DFT results

| crystal | space group | system | theory | remark | result |
|---|---|---|---|---|---|
| HfZrO$_4$ | Pc | Mg-Ti pair ($\mathrm{Mg_{Hf}}$–$\mathrm{Ti_{Hf}}$), alloy with ordered site occupancy | r2SCAN meta-GGA | the host may rearrange around Mg_Hf–Ti_Hf(+2); the host may rearrange around Mg_Hf(+1); a lower state of Mg_Hf(+1) may be missing | complex binding energy (positive means attraction) for ($\mathrm{Mg_{Hf}}$–$\mathrm{Ti_{Hf}}$) (q = +2) formed from $\mathrm{Mg_{Hf}}$ (q = +1) + $\mathrm{Ti_{Hf}}$ (q = +1) 0.32 eV |
| Te$_2$O$_3$F$_2$ | P$\bar{1}$ | O vacancy ($\mathrm{V_{O}}$), 2i position, fractional coordinates 0.39, 0.15, 0.07 | DD-RSH-CAM | further charges may be stable | trap level E$_t$ − E$_v$ (+2/0) 3.02 eV; trap depth E$_c$ − E$_t$ (+2/0) 2.82 eV; trap level E$_t$ − E$_v$ (0/-2) 4.19 eV; trap depth E$_c$ − E$_t$ (0/-2) 1.64 eV |
| Sn$_2$WO$_5$ | P2$_1$/c | neutral O vacancy ($\mathrm{V_{O}}$), in the oxygen-rich limit, 4e position at fractional coordinates 0.31, 0.11, 0.65 | r2SCAN+rVV10 | - | unrelaxed defect formation energy 5.29 eV; net magnetic moment change Δμ 0.0 Bohr magnetons |
| spinel MgIn$_2$S$_4$ | - | In vacancy ($\mathrm{V_{In}}$) | r2SCAN with HSE06 band edges | further charges may be stable | trap level E$_t$ − E$_v$ (+3/+2) 0.61 eV; trap depth E$_c$ − E$_t$ (+3/+2) 2.13 eV; trap level E$_t$ − E$_v$ (+2/+1) 0.75 eV; trap depth E$_c$ − E$_t$ (+2/+1) 2.00 eV; trap level E$_t$ − E$_v$ (+1/-1) 1.40 eV; trap depth E$_c$ − E$_t$ (+1/-1) 1.35 eV |
| NaSi | C2/c | N substituting for Si ($\mathrm{N_{Si}}$), 8f site at (0.06, 0.2, 0.69) | HSE06 hybrid DFT | - | trap level E$_t$ − E$_v$ (+1/-1) 1.24 eV; trap depth E$_c$ − E$_t$ (+1/-1) 0.43 eV |
| La$_2$Ru$_2$Ga$_3$ | P$\bar{1}$ | (011) facet, LaGa-terminated, with Ru beneath | r2SCAN meta-GGA | - | directionally averaged tensile surface stress 0.2 N/m |
| CsYCdSe$_3$ | Cmcm | - | r2SCAN+rVV10 with HSE06 band edges | - | p-type pinning energy E$_{pin}$(p) − E$_{VBM}$ 0.04 eV; n-type pinning energy below the conduction band minimum 0.76 eV |
| IrSbAs | P2$_1$/c | Se substituting for As ($\mathrm{Se_{As}}$) | r2SCAN with HSE06 band edges | further charges may be stable | trap level E$_t$ − E$_v$ (+1/-1) 0.90 eV; trap depth E$_c$ − E$_t$ (+1/-1) 0.37 eV |
| zinc blende GaSb | - | Ca hopping between interstitial positions, q=+2 | RPA+ on HSE06's orbitals | - | E$_{mig}$ for diffusion in three dimensions 1.49 eV |
| CuPt-ordered GaAlAs$_2$ | R3m | Eu substituting for Ga ($\mathrm{Eu_{Ga}}$), growth conditions most conducive to defect formation | r2SCAN with HSE06 band edges | further charges may be stable | formation energy in the +2 charge state with the Fermi level at the valence band maximum 3.11 eV; formation energy in the 0 charge state with the Fermi level at the valence band maximum 2.52 eV; formation energy in the -1 charge state with the Fermi level at the valence band maximum 3.52 eV |
| W2SeS3 | Pm | interstitial H | r2SCAN+rVV10 with HSE06 band edges | - | trap level E$_t$ − E$_v$ (+1/0) 1.05 eV; trap depth E$_c$ − E$_t$ (+1/0) 0.48 eV; trap level E$_t$ − E$_v$ (0/-1) 1.29 eV; trap depth E$_c$ − E$_t$ (0/-1) 0.25 eV |
| PtB | P$\bar{3}$m1 | (01$\bar{1}$1) facet, B-terminated, with Pt beneath | r2SCAN meta-GGA | - | Δz of surface B (positive away from the slab center) -0.23 Å |
| CsSbF$_6$ | R$\bar{3}$ | interstitial H ($\mathrm{H_{i}}$) | r2SCAN with HSE06 band edges | further charges may be stable | trap level E$_t$ − E$_v$ (+1/0) 5.56 eV; trap depth E$_c$ − E$_t$ (+1/0) 2.29 eV; trap level E$_t$ − E$_v$ (0/-1) 5.89 eV; trap depth E$_c$ − E$_t$ (0/-1) 1.96 eV |
| Hf$_2$MoO$_6$ | P$\bar{1}$ | (01$\bar{1}$) facet, O-terminated, with O and Hf$_2$MoO$_2$ beneath | r2SCAN+U | - | site-projected magnetic moment of the outermost Mo atoms 1.10 Bohr magnetons |
| Li$_2$GeO$_3$ | Cmc2$_1$ | Cr substituting for Li ($\mathrm{Cr_{Li}}$), growth conditions most conducive to defect formation | r2SCAN with HSE06 band edges | further charges may be stable | formation energy in the +3 charge state with the Fermi level at the valence band maximum -4.85 eV; formation energy in the +2 charge state with the Fermi level at the valence band maximum -4.31 eV; formation energy in the +1 charge state with the Fermi level at the valence band maximum -1.54 eV; formation energy in the 0 charge state with the Fermi level at the valence band maximum 3.12 eV; formation energy in the -1 charge state with the Fermi level at the valence band maximum 7.32 eV |
| Cs$_3$AlAs$_2$ | P2$_1$/c | (001) facet, Cs-terminated, with Cs and As beneath | r2SCAN+rVV10 | - | surface energy 0.32 J/m² |
| In$_4$As$_3$P | P$\bar{4}$3m | Ce substituting for In ($\mathrm{Ce_{In}}$), growth conditions most conducive to defect formation | r2SCAN+rVV10 with HSE06 band edges | - | formation energy in the +1 charge state with the Fermi level at the valence band maximum 2.20 eV; formation energy in the 0 charge state with the Fermi level at the valence band maximum 2.11 eV |
| MgAs2 | I4122 | As vacancy | r2SCAN with HSE06 band edges | - | 0–0 transition energy for hole capture starting from charge state -1 0.87 eV; structural relaxation energy after a defect of charge -1 captures a hole 0.34 eV; mean energy of the phonons coupled to hole capture by a centre of charge -1 14 meV; Huang–Rhys factor (lower bound) for hole capture in the -1 charge state 24.1; classical activation energy for non-radiative capture of a hole by the defect with charge -1 0.20 eV; E$_{em}$ (radiative h⁺ capture, initial charge -1) 0.53 eV |
| Ho$_2$O$_2$S | P$\bar{3}$m1 | (0001) facet, O-terminated, with Ho beneath | r2SCAN meta-GGA | - | surface energy 1.14 J/m² |
| CaAu$_3$Ga | Pa$\bar{3}$ | (111) facet, terminated by 3 Au, with 3 Ga beneath | r2SCAN meta-GGA | - | surface energy 0.92 J/m² |
| Al$_2$Se$_3$ | Cc | F substituting for Se ($\mathrm{F_{Se}}$), at (0.2, 0.09, 0.63), Wyckoff 4a | r2SCAN with HSE06 band edges | - | free-to-bound emission linewidth at 300 K (hole capture in charge state 0) 0.61 eV |
| Chevrel phase HoMo$_6$Se$_8$ | - | (10$\bar{1}$1) facet, terminated by a half-occupied layer of Ho, with Se beneath | r2SCAN meta-GGA | - | work function 4.77 eV |
| Ba$_3$W$_2$O$_9$ | R$\bar{3}$c | Pm substituting for Ba ($\mathrm{Pm_{Ba}}$) | r2SCAN with HSE06 band edges | - | 0–0 transition energy for hole capture starting from charge state 0 3.81 eV; structural relaxation energy after a defect of charge 0 captures a hole 0.97 eV; mean energy of the phonons coupled to hole capture by a centre of charge 0 75 meV; Huang–Rhys factor (lower bound) for hole capture in the 0 charge state 12.9; classical activation energy for non-radiative capture of a hole by the defect with charge 0 2.09 eV; E$_{em}$ (radiative h⁺ capture, initial charge 0) 2.84 eV |
| monoclinic ZrO2 | P21/c | Al on Zr's site next to N on O's site | r2SCAN meta-GGA | - | complex binding energy (positive means attraction) for ($\mathrm{Al_{Zr}}$–$\mathrm{N_{O}}$) (q = +3) formed from $\mathrm{Al_{Zr}}$ (q = -1) + $\mathrm{N_{O}}$ (q = +4) 2.78 eV; complex binding energy (positive means attraction) for ($\mathrm{Al_{Zr}}$–$\mathrm{N_{O}}$) (q = -2) formed from $\mathrm{Al_{Zr}}$ (q = -1) + $\mathrm{N_{O}}$ (q = -1) -0.31 eV |
| α-Al2O3 | R-3c | Ge on Al's site next to interstitial O | HSE06 hybrid DFT | the host may rearrange around O_i(+2) | complex binding energy (positive means attraction) for Fermi level at the valence band maximum -0.46 eV |
| MgO | Fm$\bar{3}$m | interstitial Au ($\mathrm{Au_{i}}$) | HSE06 hybrid DFT | further charges may be stable | trap level E$_t$ − E$_v$ (+3/+2) 0.86 eV; trap depth E$_c$ − E$_t$ (+3/+2) 5.69 eV; trap level E$_t$ − E$_v$ (+2/+1) 0.90 eV; trap depth E$_c$ − E$_t$ (+2/+1) 5.64 eV; trap level E$_t$ − E$_v$ (+1/0) 5.20 eV; trap depth E$_c$ − E$_t$ (+1/0) 1.34 eV |
| HfTiO$_4$ | I4$_1$/a | (101) facet, O-terminated, with Hf beneath | r2SCAN meta-GGA | - | lowest empty surface level below the bottom of the conduction band 0.27 eV; directionally averaged tensile surface stress 2.5 N/m |
| Si$_2$N$_2$O | Cmc2$_1$ | N-O pair ($\mathrm{N_{O}}$–$\mathrm{O_{N}}$) | HSE06 hybrid DFT | - | total magnetization for charge state q = +1 1 Bohr magnetons; total magnetization for charge state q = 0 0 Bohr magnetons; total magnetization for charge state q = -2 0 Bohr magnetons |
| In$_2$AlSb$_3$ | I$\bar{4}$m2 | In interstitial ($\mathrm{In_{i}}$), growth conditions most conducive to defect formation | r2SCAN+rVV10 with HSE06 band edges | - | formation energy in the +2 charge state with the Fermi level at the valence band maximum 1.63 eV; formation energy in the +1 charge state with the Fermi level at the valence band maximum 1.42 eV; formation energy in the 0 charge state with the Fermi level at the valence band maximum 2.36 eV; formation energy in the -1 charge state with the Fermi level at the valence band maximum 4.02 eV |
| CuAlSnSe$_4$ | I$\bar{4}$ | N substituting for Se ($\mathrm{N_{Se}}$), growth conditions most conducive to defect formation | r2SCAN+rVV10 with HSE06 band edges | further charges may be stable | formation energy in the 0 charge state with the Fermi level at the valence band maximum 2.97 eV; formation energy in the -1 charge state with the Fermi level at the valence band maximum 3.54 eV |
| perovskite SrHfS3 | Pnma | interstitial S | r2SCAN with HSE06 band edges | further charges may be stable | zero-phonon line for electron capture in charge state +2 1.50 eV; reorganization energy for electron capture by the q = +2 defect 1.54 eV |
| La$_2$MgNi$_2$ | P4/mbm | (110) facet, terminated by a half-occupied layer of Mg, with La beneath | r2SCAN meta-GGA | - | work function 3.00 eV |